Computed values

AlF/D0_23-ZrAl3(110) (Al-terminated) by detailed balance with unit sticking on rev-vdW-DF2 (remark: this method missed its lab check on binding energies) → log₁₀ of the desorption rate coefficient in s⁻¹ at 200 °C -1.4, log₁₀ of the desorption rate coefficient in s⁻¹ at 300 °C 1.5, log₁₀ of the desorption rate coefficient in s⁻¹ at 400 °C 3.5
LiF(100) surface, reaction Li* + en(g) → Li(en)* (en = ethylenediamine) at a top Li atom (originally bonded to 5 F), 1.18 nm² slab cell by rev-vdW-DF2//r2SCAN+rVV10 (remark: not checked against measurements) → reaction energy of the ligand's uptake -0.61 eV
aqueous complexation reaction Pd(NO3)(H2O)3⁺ + NO3⁻ = Pd(NO3)2(H2O)2⁰ + H2O, ligand, in any protonation state: nitrate by ωB97M-V/SMD//B3LYP-D4 with no outer waters (remark: this method missed its lab check; the method's mean absolute error on like measurements is 9.3 log units) → log10 of the association constant at 25 °C 1.8, standard Gibbs free energy change for the reaction at 25 °C -10.5 kJ/mol
OH-terminated α-cristobalite SiO2(101) with 4.9 OH nm⁻² as single silanols, reaction O-H* + GeH4 → O-GeH3* + H2 (first ligand exchange), A_cell = 1.63 nm² by rev-vdW-DF2//r2SCAN+rVV10 (remark: not checked against measurements) → energy of adsorption of the unreacted species (exothermic taken as negative) -0.20 eV, energy of the separated products relative to the separated reactants -0.22 eV, energy of reaction with all products still adsorbed, relative to the isolated reactants -0.27 eV, desorption energy E_des of the gaseous product 0.05 eV
Mo at the Cu(111)/TiN(111) coincidence interface with Ti-terminated TiN, 0.66 nm² of interface per solute atom, surface cell ratio 4:3, relative rotation 30°, residual TiN strain -2.4% / -2.4% by PBEsol (remark: not checked against measurements; an idealized interface, with no sites tried inside the TiN) → E_seg,min (from a bulk Cu substitutional site, negative if bound) -0.89 eV
amorphous gallium-zinc oxide (1:2 Ga:Zn), O atom (bonded to 1 Ga and 3 Zn; 3.30 Å from the defect) at an O vacancy holding one H (charge +1; as H on metal; the missing O was bonded to 2 Ga and 1 Zn; nearest metals Zn at 1.9 Å, Ga at 2.0 Å, Ga at 2.4 Å, Zn at 3.2 Å and Ga at 3.3 Å) by r2SCAN (remark: such values missed their lab check; a learned potential made the glass) → C_Q (e²qQ/h) of ¹⁷O 2.03 MHz, quadrupolar asymmetry 0.79
adlayer of dmbd on Al/Ru-terminated RuAl(110), 1.77 nm² cell, dmbd: 2,3-dimethylbutadiene by rev-vdW-DF2 (remark: not checked against measurements; at best metastable in rev-vdW-DF2; a forced packing, past saturation) → average binding energy per adsorbate at 4.5 per nm², with negative meaning bound -0.23 eV
CH3N(CH)CH2CH(CH3)O* + O* -> CH3N(C)CH2CH(CH3)O* + OH* on Ni (111) by r2SCAN+rVV10//rev-vdW-DF2 (remark: the same calculation in rev-vdW-DF2 missed its lab check; only an estimate, as no saddle converged) → transition-state energy relative to the separately adsorbed reactants 0.72 eV